Simulation summary

Compound	Symmetry	System	Method	Remark	Surface energy [J m⁻²]
lead cadmium sulfide (Pb₅CdS₆)	P3̄m1, #164	(101̄0) surface, 7.1 Å thick film	r2SCAN+rVV10+SOC	doubtful: it includes the strain energy of another functional's geometry	0.51
Cu₂GeTe₄Tl₂	Fmm2, #42	(110) surface, 8.3 Å thick film	MACE-MPA-0 (machine-learned potential)	-	0.10
Cd3O2Cl2	P21/c	(010) surface, 10.1 Å film	DFT-PBEsol	-	0.56
barium nickel antimonide (BaNiSb)	P2₁3, #198	(001) surface, 6.8 Å thick film	DFT-PBEsol	-	0.67
ordered Mg₀.₄Cd₀.₆Te	Imm2, #44	(100) surface, 6.9 Å thick film	WC	doubtful: it includes the strain energy of another functional's geometry	0.37
chromium silicide (CrSi)	P4/nmm, #129	(001) surface, 10.3 Å thick film	DFT (r2SCAN)	-	2.95
Sc-Hf-Ni compound ScHfNi	Pnma, #62	(001) surface, 15.3 Å thick film	hybrid DFT (HSE06)	doubtful: it includes the strain energy of another functional's geometry	1.86
HfPo	P6₃/mmc, #194	(112̄0) surface, 9.3 Å thick film	WC	-	0.87
CsAgTeCl6	P312	(11-20) surface, 3.5 Å film	DFT (r2SCAN)	doubtful: it includes the strain energy of another functional's geometry	0.23
GeSc₅Te₄	I4/m, #87	(100) surface, 13.7 Å thick film	r2SCAN+D3(BJ)-ATM+SOC	doubtful: it includes the strain energy of another functional's geometry	0.99
MoN2	P-6m2	(11-20) surface, 5.8 Å film	DFT (r2SCAN)	-	3.25
La-Rh-Ga compound La₂Rh₂Ga	Cmce, #64	(110) surface, 5.1 Å thick film	hybrid DFT (HSE06)	doubtful: it includes the strain energy of another functional's geometry	1.06